DFT results

FeGaTeO6 in P-31c, trigonal, at 300 K by r2SCAN+U => median mean free path of heat-carrying phonons 44 nm, median speed of heat-carrying phonons 3.6 km/s, median lifetime of heat-carrying phonons 9.9 ps